Formula & Symmetry & System & Method & Surface energy [J/m2] \\
\hline
mullite-type Bi2Ga4O9(001) & - & - & DFT (r2SCAN) & 0.80 \\
Al5Ge(151) & #65 & - & DFT (r2SCAN) & 0.81 \\
pyrochlore bismuth iridate(100) & - & - & r2SCAN+rVV10 & 1.59 \\
Ta6C3N & R3 & (01-12) surface & DFT (r2SCAN) & 2.61 \\